Y3In2Ga3O12 in Ia-3d by r²SCAN -> distance between the nearest gallium and oxygen atoms 1.85 Å, distance between the nearest indium and oxygen atoms 2.15 Å, distance between the nearest yttrium and oxygen atoms 2.38 Å
Zr3TiN in C2/m by r²SCAN -> distance between the nearest titanium and nitrogen atoms 2.04 Å, distance between the nearest zirconium and nitrogen atoms 2.21 Å
CaScTiIr2 in I-4m2 by r²SCAN -> shortest Ir–Ir bond length 2.57 Å, distance between the nearest scandium and iridium atoms 2.61 Å, distance between the nearest titanium and iridium atoms 2.61 Å, distance between the nearest calcium and iridium atoms 3.28 Å
Ba3ScIrO6 in R-3c by r²SCAN -> distance between the nearest iridium and oxygen atoms 2.09 Å, distance between the nearest scandium and oxygen atoms 2.15 Å, distance between the nearest barium and oxygen atoms 2.63 Å
Zn12InAl6 in R-3m by r²SCAN -> shortest Zn–Zn bond length 2.50 Å, distance between the nearest zinc and aluminum atoms 2.62 Å, distance between the nearest zinc and indium atoms 2.81 Å
K4La3PuO8 in R-3m by r2SCAN+U -> distance between the nearest plutonium and oxygen atoms 2.41 Å, distance between the nearest lanthanum and oxygen atoms 2.45 Å, distance between the nearest potassium and oxygen atoms 2.85 Å
C4H6MnO6 in P212121 by r2SCAN+U+rVV10 -> distance between the nearest hydrogen and oxygen atoms 0.98 Å, distance between the nearest hydrogen and carbon atoms 1.09 Å, distance between the nearest carbon and oxygen atoms 1.25 Å, distance between the nearest manganese and oxygen atoms 2.11 Å
Li2MgTl in Fm-3m by r²SCAN -> distance between the nearest lithium and magnesium atoms 2.90 Å, distance between the nearest lithium and thallium atoms 2.90 Å
BaHfSe3 in Cmcm by r2SCAN+rVV10 -> distance between the nearest hafnium and selenium atoms 2.55 Å, distance between the nearest barium and selenium atoms 3.24 Å
Mg5Pd4Al4 in I4/m by r²SCAN -> distance between the nearest palladium and aluminum atoms 2.52 Å, distance between the nearest magnesium and palladium atoms 2.66 Å
Ag3Zn in Pmmn by r²SCAN -> shortest Ag–Ag bond length 2.81 Å, distance between the nearest silver and zinc atoms 2.83 Å
Zr4Pd7Ga6 in Im-3m by r²SCAN -> distance between the nearest palladium and gallium atoms 2.58 Å, distance between the nearest zirconium and palladium atoms 2.92 Å
Tl2Mn2VSe4 in C2/m by r²SCAN -> distance between the nearest manganese and selenium atoms 2.43 Å, distance between the nearest vanadium and selenium atoms 2.71 Å, distance between the nearest thallium and selenium atoms 3.33 Å
Fr2NaAlSb2 in Ibam by r2SCAN+rVV10 -> distance between the nearest aluminum and antimony atoms 2.75 Å, distance between the nearest sodium and antimony atoms 3.17 Å, distance between the nearest francium and antimony atoms 3.82 Å
Sr3V5O12 in I41/acd by r2SCAN+U -> distance between the nearest vanadium and oxygen atoms 1.78 Å, distance between the nearest strontium and oxygen atoms 2.47 Å
Sr2ZnSn3 in Pmm2 by r²SCAN -> distance between the nearest zinc and tin atoms 2.59 Å, shortest Sn–Sn bond length 2.83 Å, distance between the nearest strontium and tin atoms 3.51 Å, distance between the nearest strontium and zinc atoms 3.57 Å
Ca6Cu3N5 in P42mc by r²SCAN -> distance between the nearest copper and nitrogen atoms 1.81 Å, distance between the nearest calcium and nitrogen atoms 2.30 Å
CsCrH4 in C2/m by r²SCAN -> distance between the nearest chromium and hydrogen atoms 1.66 Å, distance between the nearest cesium and hydrogen atoms 3.00 Å
Y3Ru2Zn3 in Cmcm by r²SCAN -> distance between the nearest ruthenium and zinc atoms 2.51 Å, distance between the nearest yttrium and zinc atoms 2.92 Å, distance between the nearest yttrium and ruthenium atoms 2.94 Å
GdAgO2 in P63/mmc by r²SCAN -> distance between the nearest silver and oxygen atoms 2.05 Å, distance between the nearest gadolinium and oxygen atoms 2.32 Å
In3PuCl6 in P21/c by r2SCAN+U -> distance between the nearest plutonium and chlorine atoms 2.73 Å, distance between the nearest indium and chlorine atoms 3.04 Å
MgAl2GeO6 in C2/c by r²SCAN -> distance between the nearest germanium and oxygen atoms 1.74 Å, distance between the nearest aluminum and oxygen atoms 1.76 Å, distance between the nearest magnesium and oxygen atoms 2.13 Å
La2Ni3PdSn4 in P-4m2 by r²SCAN -> distance between the nearest nickel and tin atoms 2.52 Å, distance between the nearest palladium and tin atoms 2.63 Å, distance between the nearest lanthanum and nickel atoms 3.38 Å
Zr2V3W in R-3m by r²SCAN -> distance between the nearest vanadium and tungsten atoms 2.58 Å, distance between the nearest zirconium and vanadium atoms 3.01 Å